Calculated properties

AgAl₂CuTe₄(100) slab in I4̄ by the study of adsorption in HSE06+D4 (starting from r²SCAN's structures) => ΔE<sub>ads</sub>(CO) at the HSE06-D4 level -0.77 eV
orthorhombic TaTiLaO<sub>6</sub> in Pna2<sub>1</sub>, No. 33, (010)-oriented surface, slab: large by the study of adsorption in HSE06+D4 (starting from r²SCAN's structures) => ΔE<sub>ads</sub>(CO) at the HSE06-D4 level -1.27 eV
PtCuZn2 in Pmmn, (100) surface by the study of adsorption in HSE06+D4 (starting from r²SCAN's structures) => ΔE<sub>ads</sub>(CO) at the HSE06-D4 level -1.289 eV
AlTaO4 in Pbcn, (001) surface by the study of adsorption in HSE06+D4 (starting from r²SCAN's structures) => ΔE<sub>ads</sub>(CO) at the HSE06-D4 level -0.61 eV